DFT results

Compound & Symmetry & System & Functional & Minimum Ir–N interatomic distance in charge state -1 [Å] & off-center distance of the Ir dopant, charge state -1 [Å] & Minimum Ir–N interatomic distance in charge state -2 [Å] & off-center distance of the Ir dopant, charge state -2 [Å] \\
\hline
InAl7N8 & Cm & Ir on In's site, an ordered alloy & r²SCAN & 2.08 & 0.20 & 2.02 & 0.48 \\